DFT results

LaYS3(1 0 0) [P21/m], S termination above Y (out of YS), S (out of YS) and LaS; r2SCAN meta-GGA; theoretical E_g,surf: 0.70 eV